DFT results

nickel(II) stannate (NiSnO3) [No. 148] / rigid-ion Morse (force field) / volume 11.3 Å3/atom
LaCu2Sn3 [P6/mmm], on the lattice of LaCu2Ga3 / GGA-PBEsol / electronic density of states near the Fermi level (within about 0.2 eV) 0.280 states/eV per atom
ordered Cd0.6Hg0.4Se0.2Te0.8 [No. 119] / Stillinger-Weber (force field) / lowest optical phonon frequency at Γ (imaginary shown as negative) 35.60 cm⁻¹
Al2 Bi1 Sb1 [No. 115] / r²SCAN / a 4.431 Å / unit-cell parameter c 6.275 Å / mass density 5.185 g/cc / mean nearest-neighbour (NN) spacing 2.703 Å / mean separation ⟨d⟩ between aluminum and its 4 closest neighbors 2.715 Å
TiAl3-type NbGa3, uniaxially strained by -0.8% along [001] / PET-OMat-S (machine-learned potential) / lowest optical phonon frequency at Γ (imaginary shown as negative) 97.64 cm⁻¹
Ru2CoCu [R-3m] / r²SCAN / electronic density of states near the Fermi level (within about 0.2 eV) 1.021 states/eV per atom / ⟨v_F⟩ 3.931 10⁵ m/s / electron spin polarization in an energy window around E_F 2.69 % / largest local magnetic moment (spin contribution) 1.930 μ_B
Au1 Ga1 Y1 Zn2 [No. 119] / GGA-PBEsol / mass density 8.910 g/cc / mean nearest-neighbour (NN) spacing 2.585 Å / a 4.110 Å / unit-cell parameter c 10.73 Å / average Y-site bond length (16 nearest neighbors) 3.257 Å
Be1 Br1 Cl2 Cs1 [No. 9] / r²SCAN / m_e* 0.42 m_e
Bi1 I2 La1 O2 [No. 99] / SevenNet-l3i5+D3(BJ) (machine-learned potential) / bulk elastic modulus 29 GPa
FeAuBi3 [P21/m] / r²SCAN / lowest optical phonon frequency at Γ (imaginary shown as negative) 30.03 cm⁻¹
BaSrSeSO8 [P3m1], -0.5% biaxial strain in the (10-10) plane / r²SCAN / unit-cell parameter c 7.995 Å / mass density 3.617 g/cc / mean nearest-neighbour (NN) spacing 1.736 Å / minimum distance from Se to its nearest neighbors 1.638 Å / distance from Se to its farthest first-shell neighbor 1.642 Å / (10-10) out-of-plane strain 0.656 %
Pt1 Ru2 [No. 187] / r²SCAN / mass density 15.57 g/cc / mean nearest-neighbour (NN) spacing 2.662 Å / a 2.725 Å / unit-cell parameter c 13.17 Å / average Pt-site bond length (12 nearest neighbors) 2.739 Å
Ir1 Ni1 Ta1 [No. 194] / SCAN+rVV10 / calculated bandgap 0.00 eV
Ba3SrCo2Pd2N2 [Fmmm] / SevenNet-0 (machine-learned potential) (remark: doubtful: the cell and its end members may not have kept one structure) / ΔH_mix relative to Sr2CoPdN (P4/mmm) and Ba2CoPdN (P4/mmm) 6.475 meV per atom
wolframite-type gallium orthotantalate [No. 13] / PET-OMat-S (machine-learned potential) / volume 11.0 Å3/atom
Cu1 S1 Se2 Sn1 Y1 [No. 9], under biaxial strain of +2.4% in the (100) plane / GGA-PBEsol / lowest optical phonon frequency at Γ (imaginary shown as negative) 36.96 cm⁻¹